First-principles data

A C atom (bonded to 2 H and 2 C; one of 2 alike) of intact adsorbed Ru(EtCp)2 on bare m-HfO2(001) surface (θ = 0.95 nm⁻²) was studied in PBEsol ΔSCF on r2SCAN+rVV10 geometries (remark: its lab check passed, but had no case like this; the surface is metastable, as it has a lower form; partly dissociated, with a bond stretched by over 18%; a bond of the surface opens), where its binding energy E_b of the carbon 1s level with respect to the vacuum level of the surface without adsorbates (calibrated to one measured line) equals 290.38 eV.
Within r2SCAN ΔSCF on r2SCAN+rVV10 geometries, a C atom (in C2F2; bonded to C and F, and to Si of the surface) of reacted hexafluorobutadiene (split into C2F3 (on N and Si), C2F2 (on N and Si) and F (on Si)) on bare β-Si3N4(0001) (coverage 0.67 per nm²) (remark: its lab check passed, but had no case like this; the surface is metastable, as it has a lower form; other products may be lower) is found to have a binding energy E_b of the carbon 1s level with respect to the vacuum level of the surface without adsorbates (calibrated to one measured line) of 291.33 eV.